[PBEsol on rescaled r2SCAN geometries] Al2Sc [Fd-3m], free-standing 0.62 nm diameter [110] nanowire, 9 atoms per repeat, as Al6Sc3, 300 K, current along the wire (remark: not checked against measurements; functionals differ widely on its moments): ballistic conductance (Fermi level shifted by -0.2 eV) = 2.40 G₀, ballistic conductance (Fermi level shifted by -0.1 eV) = 3.02 G₀, ballistic conductance (Fermi level shifted by +0.1 eV) = 1.59 G₀, ballistic conductance (Fermi level shifted by +0.2 eV) = 0.696 G₀
[r2SCAN ΔSCF on r2SCAN+rVV10 geometries] hydroxylated α-cristobalite SiO2(101) (single silanols, 4.9 OH/nm²), Si atom (in a molecule with no bond to the surface; bonded to 3 O and C) of intact adsorbed Si(nPr)(OMe)3, coverage 0.61 per nm² (remark: its lab check passed, but had no case like this): core-level Si 2p3/2 binding energy (from the vacuum level of the adsorbate-free surface, calibrated to one measured line) = 108.09 eV, core-level Si 2p3/2 binding-energy shift (relative to the substrate's own line) = -0.55 eV, initial-state part of the Si 2p3/2 shift (relative to the substrate's own line) = -0.38 eV, final-state (screening) part of the Si 2p3/2 shift (relative to the substrate's own line) = -0.17 eV
[DFT-r2SCAN] Ti3SiC2 [P6_3/mmc], zinc interstitial migration (remark: not checked against measurements): migration barrier (within the (001) plane) = 0.21 eV, upper bound on the migration barrier (in all three dimensions) = 7.52 eV, solution energy at the highest saddle (against bulk Zn) = 1.40 eV
[HSE06 on r2SCAN geometries] non-crystalline In–Ga–Zn oxide with [In]:[Ga]:[Zn] = 1:1:4, O atom (neighbours Zn at 1.94 Å (which has 5 O), Zn at 2.02 Å (4 O), In at 2.08 Å (5 O), Zn at 2.19 Å (4 O); 2.21 Å from the defect) at an O vacancy with one H 4.2 Å away (charge -1; as H on metal; the missing O was bonded to 1 In and 3 Zn; the metals nearest to the vacant site are Ga at 1.5 Å, In at 1.8 Å, Zn at 2.5 Å, Zn at 2.6 Å and Zn at 3.3 Å) (remark: such values missed their lab check; a learned potential made the glass; metals trap two of the electrons, and in HSE06 such forms are almost never as stable as charge +1): quadrupole coupling C_Q of ¹⁷O = 3.74 MHz, field-gradient asymmetry η = 0.34
[DFT-r2SCAN] GaN [P63mc], ordered alloy with Al on 1 of 8 Ga sites, wurtzite structure, neutral Ga7AlN8 cell of symmetry P3m1, in tension along [0001], other stresses relaxed: strain energy (at 13.4% tensile strain) = 197.4 meV/atom, strain energy (at 15% tensile strain) = 234.7 meV/atom, strain energy (at 17.5% tensile strain) = 287.6 meV/atom
[harmonic transition-state theory on rev-vdW-DF2] reaction Ti(N(CH3)2)2Cl2* → Ti(N(CH3)2)Cl2* + N(CH3)2* on Al-terminated γ-TiAl(110) precovered with 6.6 H per nm², 1.37 nm² cell (remark: this method missed its lab check on clean surfaces' barriers; counts from the reactant's rearranged layer; may be too fast, as any rise to the separated fragments isn't counted): log10 of the reaction probability per collision from the gas (300 °C, if the layer doesn't block it) = 0.0
[HSE06 on r2SCAN geometries] amorphous oxide of Ga and Zn in the atomic ratio 1:1, O atom (bonded to 2 Ga and 1 Zn; 3.76 Å from the defect) at interstitial H (charge +1; as a hydroxyl; nearest metals Ga at 2.4 Å, Zn at 2.4 Å, Ga at 3.0 Å, Zn at 3.1 Å and Zn at 3.5 Å) (remark: such values missed their lab check; a learned potential made the glass): quadrupole coupling C_Q of ¹⁷O = 4.05 MHz
[RPBE on r2SCAN geometries] Mo-site V in amorphous MoN, mean over sites (remark: not checked against measurements; a learned potential made the glass; only 2 sites gave a value; sites were chosen for an easy hop of the host's atom): binding energy to a neighbouring Mo vacancy (positive if they attract) = -0.08 eV, activation energy of the vacancy hop relative to Mo's own (barrier difference less binding) = -0.12 eV
[PBE0-D3(BJ) on r2SCAN+rVV10 geometries] amorphous WO3, reaction W-O + HF → W-F + H-O of one molecule with one W-O bond, at one 1.71 Å bond picked for a low transition state, with the attacked W bonded to 5 O, and the leaving O to 1 W (remark: not checked against measurements; a learned potential made the glass; its cells are open ones, with large voids; the search is unsure in glasses with a metal): energy of the molecule beside the bond before it reacts (relative to the free gas and the empty glass) = -0.31 eV
[PBEsol on r2SCAN geometries] Ti at an W site in a-Ta40W35Si25, mean over sites (remark: not checked against measurements; a learned potential made the glass; only 2 sites gave a value): substitution energy (against bulk Ti and bulk W) = -0.69 eV
[DD-r2SCAN + one-dimensional multiphonon theory with HSE06 coupling] β-Si3N4, germanium–phosphorus complex (Ge_Si–P_Si), net spin 1 μB at charge 0 and 0 μB at charge -1, in a metastable form at charge -1 (remark: one charge is never the lowest (negative U); such values missed their lab check badly, and real capture can be far faster): direct multiphonon capture cross-section at 300 K (electron capture at charge 0) = 1.4e-14 cm²
[DFT-r2SCAN] ScAl [Pm-3m], neutral Al vacancy (remark: not checked against measurements): formation energy (against bulk Al) = 1.44 eV
[DD-PBE0 on HSE06 geometries] monoclinic HfO2 [P21/c], C on O's site next to Zr on Hf's site, charge -1, spin 1/2, on the O site with 4 Hf at a mean 2.20 Å, about C1 symmetry, nucleus: O with 4 Hf at 2.13 to 2.28 Å, 2.66 Å from the atom with the most spin (remark: this charge is never the stable one): isotropic ¹⁷O hyperfine coupling a = -8.63 MHz, axial ¹⁷O hyperfine coupling b (A∥ = a + 2b) = -4.69 MHz, quadrupole coupling eQVzz/h of ¹⁷O = -0.80 MHz, net spin on the atom (in its Voronoi cell) = 0.027 electrons
[HSE06 ΔSCF on r2SCAN geometries] non-crystalline In–Ga–Zn oxide with [In]:[Ga]:[Zn] = 5:1:3, O atom (neighbours Ga at 1.88 Å (which has 3 O), In at 2.05 Å (5 O), In at 2.18 Å (6 O); 2.96 Å from the defect) at an O vacancy (charge 0; the missing O was bonded to 1 In, 1 Ga and 1 Zn; nearest metals Ga at 1.4 Å, Zn at 1.6 Å, In at 2.1 Å, Zn at 3.3 Å and Zn at 3.4 Å) (remark: not checked against measurements; a learned potential made the glass): core-level O 1s binding-energy shift (relative to its element's mean in the defect-free film) = -0.30 eV
[DFT-r2SCAN] non-crystalline In–Ga–Zn oxide with [In]:[Ga]:[Zn] = 2:1:1, Ga atom (bonded to 4 O; 3.16 Å from the defect) at interstitial H (charge -1; as H on metal; nearest metals In at 1.8 Å, Ga at 1.9 Å, Ga at 2.7 Å, Ga at 3.2 Å and In at 3.2 Å) (remark: such values missed their lab check; a learned potential made the glass; the structure isn't a minimum in HSE06; usually not the lowest form at this charge; includes a lasting rearrangement of the glass; the sign means little, as η is near 1): quadrupole coupling C_Q of ⁷¹Ga = -15.0 MHz, field-gradient asymmetry η = 0.97
[HSE06-D3(BJ)//r2SCAN+rVV10] HfF4(-111) surface, reaction Hf(hfac)2* + F* + Hhfac(g) → Hf(hfac)3* + HF(g) at a top Hf atom (originally bonded to 6 F), 1.78 nm² cell (remark: not checked against measurements; a state may be metastable): reaction energy of the ligand's uptake = 0.67 eV
[DFT-r2SCAN] HfO2:(Mg,Nb) in the polar Pca2₁ phase, on 6.25% and 12.5% of cation sites respectively, stress-free, one quasi-random Hf26Nb4Mg2O64 cell, uniform polarization reversal through the tetragonal structure (remark: not checked against measurements; the tetragonal structure is distorted): switching barrier = 57.3 meV per formula unit, energy of the reversed state relative to the start, with the dopants left in place = -8.8 meV per formula unit, spontaneous polarization (half the charge switched along c) = 50.6 μC/cm²
[DFT-r2SCAN] (Li, Ti)-codoped w-AlN with Li on 2.08% and Ti on 4.17% of cation sites, stress-free, one quasi-random Al45Ti2LiN48 cell, uniform polarization reversal through the layered hexagonal structure (remark: not checked against measurements): switching barrier = 185.8 meV per formula unit, energy of the reversed state relative to the start, with the dopants left in place = -1.1 meV per formula unit, spontaneous polarization (half the charge switched along c) = 132.6 μC/cm²
[DFT-r2SCAN] hafnon (HfSiO4), substitutional vanadium on the hafnium site, in its lowest form at each charge (remark: not checked against measurements): relaxation volume (charge -1, Fermi level at the valence band top) = -1.9 Å³, relaxation volume (charge -1, Fermi level at the conduction band bottom) = -5.9 Å³
[DFT-HSE06] wurtzite AlN, substitutional molybdenum on the aluminum site, charge +2, spin 1/2, about Cs symmetry, nucleus: N with 1 Mo at 1.88 Å and 3 Al at 1.95 to 2.01 Å, 1.88 Å from the atom with the most spin: net p spin on the atom (in its PAW sphere) = -0.003 electrons
[DD-r2SCAN] ZnGaInO4 [P2/m], hafnium–vacancy complex (Hf_In–V_Ga), with its cations ordered, on the In site with 6 O neighbours at a mean 2.19 Å, net spin 0 μB at charge +2 and 1 μB at charge +1, in a metastable form at charge +2 and +1 (remark: the same atoms are lower as another defect; the spin is unsure; may be a broken-symmetry spin state): transition level above valence band (+2/+1) = 1.34 eV, transition level below conduction band (+2/+1) = 2.74 eV
[HSE06 on r2SCAN geometries] amorphous In-Ga-Zn oxide (In:Ga:Zn = 5:1:6), O atom (bonded to 1 In and 2 Zn; 2.89 Å from the defect) at interstitial H (charge +1; as a hydroxyl; nearest metals In at 2.5 Å, In at 2.6 Å, In at 2.7 Å, Ga at 2.7 Å and Zn at 3.0 Å) (remark: such values missed their lab check; a learned potential made the glass): quadrupole coupling C_Q of ¹⁷O = 4.84 MHz
[DFT-r2SCAN] Ru [P6_3/mmc], ordered substitutional alloy with As occupying 1/16 of the Ru sites, neutral Ru15As cell of symmetry P-6m2, in tension along [0001], other stresses relaxed (remark: run without spin, though a magnetic state lies lower at the highest stress): distance between the Ru-As neighbours that the load stretches most (at 0% tensile strain) = 2.661 Å, distance between the Ru-As neighbours that the load stretches most (at 1% tensile strain) = 2.682 Å, distance between the Ru-As neighbours that the load stretches most (at 2.5% tensile strain) = 2.716 Å, distance between the Ru-As neighbours that the load stretches most (at 5% tensile strain) = 2.777 Å, distance between the Ru-As neighbours that the load stretches most (at 7.5% tensile strain) = 2.846 Å, distance between the Ru-As neighbours that the load stretches most (at 8.8% tensile strain) = 2.885 Å
[binary-encounter-Bethe (BEB) theory on Hartree-Fock orbitals with an ωB97M-V threshold] gaseous GaCl(OH)2, name: chlorodihydroxogallium (remark: this method missed its lab check): peak total electron-impact ionization cross section = 8.81 Å²